GGA-PBEsol predicts that a neutral Au vacancy (next to 10 Au and 2 Ca) in CaAu7 (Fm-3m) (32-atom cell) has a DOS within ~0.4 eV of EF of 0.338 states/eV per atom. vdW-DF-cx gives Ge substituting for Al in SrNi3Al2 (P6/mmm) (1 in 12) a DOS within ~0.4 eV of EF of 0.476 states/eV per atom. rVV10 gives C7NH3Se (P1) a highest phonon frequency at q = 0 for the cell used in the calculation of 3120 1/cm. HSE predicts that K2Al2SeS3 (P1) has a ΔHf of -1.4 eV/atom.